Calculated properties

A surface Pd atom (bonded to 9 Pd, and to C of the adsorbate; 0.2 Å above the adsorbate-free surface's top heavy atom; one of 5 alike) beside reacted Mo(CO)6 (split into C5MoO5 (on Pd) and CO (on Pd)) on clean Pd(111) (θ = 0.95 nm⁻²) was studied in r²SCAN ΔSCF on r²SCAN+rVV10 geometries (remark: its lab check passed, but had no case like this; other products may be lower), where its core-level Pd 3d5/2 binding energy (from the Fermi level, calibrated to one measured line) equals 335.63 eV, its core-level Pd 3d5/2 binding-energy shift (relative to the substrate's own line) equals 0.54 eV, its initial-state part of the Pd 3d5/2 shift (relative to the substrate's own line) equals 0.10 eV and its final-state (screening) part of the Pd 3d5/2 shift (relative to the substrate's own line) equals 0.44 eV.